First-principles data

1. amorphous carbon-doped silicon oxide (SiCOH) with a methyl/Si molar ratio of one third (represented by Si30C10O55H30), one N2 molecule, min.-energy site, 1 cell, d(center–nearest atom) = 2.64 Å in pristine glass, min. contact d(N···H) = 2.83 Å: r2SCAN+rVV10 (remark: not checked against measurements; the glass is a bond-switching model) energy of solution from the gas phase (negative if energetically favourable) -0.23 eV, ZPE correction to the solution energy 0.02 eV
2. amorphous HfO2 surface bearing 6.7 OH groups per nm², reaction O-H* + Hf(OtBu)4 → O-Hf(OtBu)3* + tBuOH (Hf(OtBu)4 = tetrakis(tert-butoxo)hafnium) at a full inhibitor layer of aniline (bound by aniline + OH* → C6H6N* + H2O; 4.2 per nm²), A = 1.19 nm², P = 10 Pa: transition-state theory on rev-vdW-DF2//r2SCAN+rVV10 (remark: not checked against measurements; a surface atom is drawn up, over an unknown barrier; an unconfirmed saddle; crowded by its periodic images; one patch of a glass that a learned potential made; the separated products may be too high; with estimated vibrations) log10 of the site-normalised net rate (s⁻¹) at 150 °C, parallel reactions not considered -26.8, log10 of the site-normalised net rate (s⁻¹) at 250 °C, parallel reactions not considered -23.2, log10 of the site-normalised net rate (s⁻¹) at 350 °C, parallel reactions not considered -20.8
3. bixbyite In2O3, fluorine–silicon complex (F_{O}–Si_{In}), charge +2, on the In site with 6 O at 2.13 to 2.23 Å, atom: F with 3 In at 2.16 to 2.23 Å, 4 O at 2.64 to 2.79 Å and 1 Si at 2.80 Å, part of the defect: HSE06 ΔSCF on r2SCAN geometries (remark: such values missed their lab check, which had only other elements) F 1s core-level shift with respect to F_O in the +1 charge state 0.06 eV
4. isolated neutral Co–Se diatomic system, collision treated classically, repulsive wall only, lowest state found, as a function of relative translational energy: scalar-relativistic PBE0 (remark: not checked against measurements) transport cross-section σ_tr at E = 100 eV 3.62 Å², transport cross-section σ_tr at E = 300 eV 2.31 Å², transport cross-section σ_tr at E = 1000 eV 1.26 Å², transport cross-section σ_tr at E = 3000 eV 0.632 Å²
5. wurtzite GaN with Si on 18.8% of the cation sites and compensating vacancies on 6.25% of the cation sites, stress-free, one quasi-random Ga36Si9N48 cell, uniform polarization reversal through the layered hexagonal structure: r2SCAN (remark: not checked against measurements) polarization switching barrier 428.4 meV per formula unit, energy of the switched state relative to the initial state, with the dopant sites unchanged 9.8 meV per formula unit, spontaneous polarization P_s (half the switched charge along c) 138.5 μC/cm2
6. monoclinic ZrO2 (space group P21/c), Al on Zr's site, charge +1, spin 1, about C1 symmetry, nucleus: O with 1 Al at 1.98 Å and 3 Zr at 2.20 to 2.64 Å, 3.05 Å from the atom with the most spin: r2SCAN on HSE06 geometries (remark: a lower, rearranged state exists; in a test radical the isotropic part was over 25% off the all-electron value) ¹⁷O Fermi contact term -9.02 MHz, ¹⁷O axial hyperfine parameter b with A∥ = a + 2b -7.84 MHz
7. β-phase Ga2O3(010) surface after hydroxylation, with areal densities of 5.8 nm⁻² for terminal OH and 5.8 nm⁻² for bridging OH, reaction O-H* + GaEt3 → O-GaEt2* + C2H6 (first ligand exchange), 1.37 nm² surface cell: HSE06-D3(BJ)//r2SCAN+rVV10 (remark: not checked against measurements) ΔE_ads before reaction (negative if bound) -1.26 eV, reaction energy ΔE, separated reactants → separated products -1.74 eV, reaction energy at the most stable site found, from separated reactants to separated products -2.20 eV, reaction energy from separated reactants to adsorbed products, before desorption -2.00 eV, energy needed to release the adsorbed product into the gas phase 0.26 eV
8. O-site N dopant in amorphous InGaZnO (In/Ga/Zn = 1/3/2), n-type limit (E_F at the CBM), ½N2 and ½O2 reservoirs, O site with pre-defect bonds Ga–O 1.86, 1.87, 2.19 Å and In–O 2.30 Å: DD-PBE0 (remark: a learned potential made the glass; not checked against measurements, and a related check on crystals missed; a single hole may be bound too weakly; one site in one model) ΔE_f (charge 0) 4.97 eV
9. 4H-SiC (space group P63mc), boron–oxygen complex (B_{Si}–O_{C}), 4H polytype, charge 0, spin 1/2, on the hexagonal site of C and the quasi-cubic site of Si, about Cs symmetry, nucleus: C with 4 Si at 1.88 to 1.90 Å, 4.4 Å from the atom with the most spin, mean of 2 alike: HSE06 ¹³C isotropic hyperfine parameter a_iso 24.9 MHz, ¹³C anisotropic hyperfine parameter b (A∥ = a + 2b) 0.86 MHz, integrated spin magnetization in the atom's Voronoi volume 0.012 electrons, net s-electron spin within the atom's projector augmented-wave sphere 0.004 electrons, p-projected spin magnetization within the atom's PAW sphere 0.004 electrons
10. CdTe (space group F-43m), interstitial Na at the coherent twin boundary on (111), a rotation twin, charge +1: PBEsol on r2SCAN geometries (remark: not checked against measurements) minimum segregation energy over sites in the planar fault, for the side of the polar fault on which the defect has the lower energy, negative if bound to the fault -0.152 eV
11. (111) surface of iridium with 25% of its fcc hollows occupied by oxygen in a 2×2 superstructure, O atom (bonded to C, and to Ir of the surface) of intact adsorbed hexafluoroacetylacetone (enol), adsorbate coverage of 0.98 per nm²: r2SCAN on r2SCAN+rVV10 geometries (remark: a bond of the surface opens) O Bader charge (ground state) -1.09 e, Bader charge of O with the core hole (hole charge included) -0.72 e, Bader electrons gained by the adsorbate upon core-hole creation (overestimates the charge transfer) 0.81
12. As-terminated In0.5Ga0.5As(001) capped with Al2O3, model's 6 O atoms bonded to four Al in the amorphous Al2O3 in a stack: PBEsol on HSE06 geometries (remark: atoms' shifts narrowly missed their lab check; one small model of the interface; the alloy is an ordered stand-in) mean initial-state O 1s binding energy shift relative to the average in the amorphous Al2O3 interior 0.37 eV, minimum O 1s binding energy shift without final-state screening, measured from the average line inside the amorphous Al2O3 -0.50 eV, maximum initial-state O 1s core-level shift relative to the mean line inside the amorphous Al2O3 0.97 eV